## gaseous Re(CH3)Cl4
PW6B95-D3(BJ)//ωB97X-D3(BJ) results
remark: the singlet is spin-contaminated, so the true gap may be twice this; strong spin-orbit coupling is left out
E(singlet) − E(triplet): 28.7 kJ/mol

## gaseous Ru(NH2NH)Cl3
ωB97M-V//ωB97X-D3(BJ) results
E(singlet) − E(triplet): 3.4 kJ/mol
energy of the quintet relative to the triplet: 33.6 kJ/mol